Computed values

We ran PBEsol on VTaC (space group P2₁/m) and found that its v_L (polycrystal) is 6.063 km s⁻¹, its polycrystalline transverse sound velocity is 3.333 km s⁻¹ and its θ_D from the mean sound velocity is 479.9 K. We ran PBEsol on Au2Al2Se3S (space group P1) and found that its v_L (polycrystal) is 3.894 km s⁻¹, its polycrystalline transverse sound velocity is 2.018 km s⁻¹ and its θ_D from the mean sound velocity is 244.2 K. When SrCa₃Se₈ (space group P2) is calculated with PBEsol, the v_L (polycrystal) is 3.970 km s⁻¹, the polycrystalline transverse sound velocity is 2.104 km s⁻¹ and the θ_D from the mean sound velocity is 237.5 K. When LiZrIrSn (space group F-43m) is calculated with PET-OMat-S (machine-learned potential), the v_L (polycrystal) is 4.838 km s⁻¹, the polycrystalline transverse sound velocity is 2.684 km s⁻¹ and the θ_D from the mean sound velocity is 345.6 K. When Ba₂LaAsO₆ (space group Fm3̄m) is calculated with PET-OMat-S (machine-learned potential), the v_L (polycrystal) is 5.679 km s⁻¹, the polycrystalline transverse sound velocity is 3.060 km s⁻¹ and the θ_D from the mean sound velocity is 409.5 K. When Y₆InBiO₂ (space group Fm3̄m) is calculated with PBEsol, the v_L (polycrystal) is 4.292 km s⁻¹, the polycrystalline transverse sound velocity is 2.123 km s⁻¹ and the θ_D from the mean sound velocity is 256.2 K. When InGa₃P₂Sb₂ (space group C2) is calculated with PET-OMat-S (machine-learned potential), the v_L (polycrystal) is 4.452 km s⁻¹, the polycrystalline transverse sound velocity is 2.588 km s⁻¹ and the θ_D from the mean sound velocity is 287.2 K. When K₂NaAs (space group F4̄3m) is calculated with MACE-MPA-0 (machine-learned potential), the v_L (polycrystal) is 3.474 km s⁻¹, the polycrystalline transverse sound velocity is 1.716 km s⁻¹ and the θ_D from the mean sound velocity is 187.5 K. We ran PBEsol on LaCu₄In (space group F4̄3m) and found that its v_L (polycrystal) is 4.331 km s⁻¹, its polycrystalline transverse sound velocity is 2.209 km s⁻¹ and its θ_D from the mean sound velocity is 291.3 K. When Nb₆RhPt (space group Pm3̄) is calculated with SG4, the v_L (polycrystal) is 5.711 km s⁻¹, the polycrystalline transverse sound velocity is 2.955 km s⁻¹ and the θ_D from the mean sound velocity is 384.9 K. We ran PET-OMAD-S (machine-learned potential) on SrCaAgBi (space group F4̄3m) and found that its v_L (polycrystal) is 3.155 km s⁻¹, its polycrystalline transverse sound velocity is 1.793 km s⁻¹ and its θ_D from the mean sound velocity is 193.2 K. When Sc₈Zr₂ZnHg (space group I4/mmm) is calculated with PBEsol, the v_L (polycrystal) is 4.763 km s⁻¹, the polycrystalline transverse sound velocity is 2.637 km s⁻¹ and the θ_D from the mean sound velocity is 312.2 K. We ran r2SCAN on Eu₂Mg₂SiGe (space group Pmc2₁) and found that its v_L (polycrystal) is 4.312 km s⁻¹, its polycrystalline transverse sound velocity is 2.627 km s⁻¹ and its θ_D from the mean sound velocity is 299.4 K. We ran HISS on ZnGaAlSO₃ (space group P1) and found that its v_L (polycrystal) is 6.257 km s⁻¹, its polycrystalline transverse sound velocity is 3.325 km s⁻¹ and its θ_D from the mean sound velocity is 458.0 K. When HfTaGe (space group Ima2) is calculated with PBEsol, the v_L (polycrystal) is 4.868 km s⁻¹, the polycrystalline transverse sound velocity is 2.845 km s⁻¹ and the θ_D from the mean sound velocity is 361.8 K. We ran PBEsol on Ti₈ZnPt₃ (space group C2/m) and found that its v_L (polycrystal) is 5.316 km s⁻¹, its polycrystalline transverse sound velocity is 2.813 km s⁻¹ and its θ_D from the mean sound velocity is 375.3 K.